DFT results

Ti₆WAl₅ (Cmmm) by DFT (r2SCAN) -> volume 16.1 Å³ per atom
KLaTeS (R3m) by r²SCAN+rVV10 -> volume 33.2 Å³ per atom
Ta4NiIr (I422) by DFT (r2SCAN) -> volume 16.4 Å³ per atom
TeO2F2 (P4/mmm) by r²SCAN+rVV10 -> volume 17.9 Å³ per atom
C₁₅H₁₃HgNOS₂ (Cc) by r²SCAN+rVV10 -> volume 10.9 Å³ per atom
Zr5Ga3O (P63/mcm) by DFT (r2SCAN) -> volume 17.8 Å³ per atom
La3PTe2 (P-3m1) by r²SCAN+rVV10 -> volume 31.6 Å³ per atom
Ba6MgAg3 (P21/m) by DFT (r2SCAN) -> volume 45.3 Å³ per atom
KTl₂NdI₆ (R3) by r²SCAN+rVV10 -> volume 46.3 Å³ per atom
K₃AsSe₃ (P2₁3) by r²SCAN+rVV10 -> volume 31.9 Å³ per atom
AcAl₂ (P6/mmm) by DFT (r2SCAN) -> volume 28.1 Å³ per atom
Ba₂SrSb₂ (P3̄m1) by r²SCAN+rVV10 -> volume 42.2 Å³ per atom
CsGa₂Bi₂ (I4/mmm) by r²SCAN+rVV10 -> volume 34.1 Å³ per atom
ScFeAl (Imma) by DFT (r2SCAN) -> volume 16.2 Å³ per atom
Ba₃Fe₂RhO₉ (P6₃mc) by r²SCAN+U -> volume 13.4 Å³ per atom
K₂MgPuSe₄ (P2/m) by r²SCAN+rVV10 -> volume 27.5 Å³ per atom